First-principles data

Y3Rh2AuIn3 [P-62m]
functional: r2SCAN meta-GGA
mean atomic volume: 22 Å3/atom

Ni7Cu2 [P-31m, No. 162], at a pressure of 12 GPa
functional: HSE06 hybrid DFT
remark: doubtful: the cell isn't fully relaxed
theoretical band gap: 0.0 eV

CoPtNi2Al4 [P4mm, No. 99]
functional: HSE03
electronic density of states near the Fermi level (within about 0.2 eV): 0.311 states/eV per atom
degree of spin polarisation around E_F: -8.95 %
maximum local spin moment: 1.347 Bohr magnetons

Ge2Ga2S5 [P-3m1]
functional: vdW-DF-C09
electronic density of states near the Fermi level (within about 0.2 eV): 0.100 states/eV per atom

MgTaO2 [C2/m, No. 12]
functional: r2SCAN meta-GGA
ρ: 9.875 g/cm³
average distance from each atom to its closest neighbor: 2.106 Å
unit-cell edge length a: 4.971 Å
unit-cell edge length b: 2.868 Å
length of lattice vector c: 5.837 Å
β (conventional cell): 106.5 degrees

magnesium indium sulfide (MgIn2S4) [P63mc, No. 186], uniaxial strain ∥ [1-100]: -0.5%
functional: HSE06@PBE
theoretical smallest direct gap: 1.578 eV

Hf3NbCN3 [Amm2, No. 38]
functional: LAK
remark: doubtful: it includes the strain energy of another functional's geometry
ΔE_f: -1.5 eV atom⁻¹

MnRu2PdCo2 [P4mm, No. 99], using the MnFe2PdCo2 cell parameters
functional: HSEsol
magnetic moment per atom: 2.0 Bohr magnetons per atom